DFT results

Y$_{3}$Ru$_{3}$Zn$_{8}$ in C2/m, neutral interstitial Ru, calculated in a cell of 28 atoms by HSE06 -> N(E) within ~0.4 eV of E$_{F}$ 0.442 states/eV per atom
Ba$_{2}$MgCu$_{2}$ in P4/mbm, neutral Ba vacancy, calculated in a cell of 40 atoms by PBEsol -> N(E) within ~0.4 eV of E$_{F}$ 0.650 states/eV per atom
ZrPd$_{3}$ in I4/mmm by LDA -> N(E) within ~0.4 eV of E$_{F}$ 0.477 states/eV per atom
MgMoF$_{6}$ in R-3, Ta dopant on a Mo site, substituted fraction x = 1/4 by r2SCAN (remark: doubtful: the average over energy may be far from the value at the Fermi level itself, and can even change the other way) -> N(E) within ~0.4 eV of E$_{F}$ 0.335 states/eV per atom, DOS spin polarization near E$_{F}$ 92.25 %